Calculated properties

Calculations on SnPt<sub>3</sub>HfSc<sub>2</sub>Sb<sub>2</sub> (P-4m2) with hybrid DFT (HSE06) yield a calculated smallest direct band-gap energy E<sub>g</sub>,dir of 1.00 eV and a calculated energy gap including spin-orbit interaction of 0.86 eV.